Crystal  System  Method  Remark  Core-level C 1s binding energy (from the Fermi level, calibrated to one measured line) [eV]
bare W(110)  C atom (bonded to H, 2 C and Ru, and to W of the surface) of intact adsorbed Ru(EtCp)2, coverage 0.88 per nm²  PBEsol ΔSCF on r2SCAN+rVV10 geometries  its lab check passed, but had no case like this; partly dissociated, with a bond stretched by over 18%  284.41
clean (110) surface of tantalum  C atom (bonded to H and 2 C, and to 2 Ta of the surface; one of 5 alike) of intact adsorbed aniline, adsorbed at an areal density of 0.81/nm²  PBEsol ΔSCF on r2SCAN+rVV10 geometries  its lab check passed, but had no case like this  285.25